RuCuAl [No. 65] | r²SCAN | NN Ru–Cu separation: 2.52 angstrom | shortest Cu–Cu bond length: 2.53 angstrom | NN Ru–Al separation: 2.53 angstrom